When GeLi₂SrTe₄ [I4̄2m, tetragonal] is calculated with DFT-r2SCAN, the density is 4.61 g/cm³, the energy above competing phases is 4 meV/atom and the cohesive energy is 3.22 eV/atom.
When AsLaTe [Pnma, orthorhombic] is calculated with rev-vdW-DF2, the density is 6.68 g/cm³ and the energy above competing phases is -71 meV/atom.